{"compound": "hydroxylated (101) surface of α-cristobalite SiO2, 4.9 OH nm⁻², all single silanols", "system": "reaction O-InEt2* + O3 → O-InEt(OOOEt)* (oxidant's insertion; following O-H* + InEt3 → O-InEt2* + C2H6; the grafted In is bonded to one O and one OH of the surface), 1.63 nm² surface cell", "method": "transition-state theory on r²SCAN+rVV10", "remark": "not checked against measurements; an electron probably moves on adsorption; its electronic state is in doubt; one determinant describes ozone poorly; the surface has already gained unpaired spins", "log10 of the rate constant of crossing the barrier in s⁻¹ (from the adsorbed state, 100 °C)": 10.1, "log10 of the rate constant of crossing the barrier in s⁻¹ (from the adsorbed state, 200 °C)": 10.6, "log10 of the rate constant of crossing the barrier in s⁻¹ (from the adsorbed state, 300 °C)": 10.8, "log10 of the rate constant of crossing the barrier in s⁻¹ (from the adsorbed state, 400 °C)": 11.1}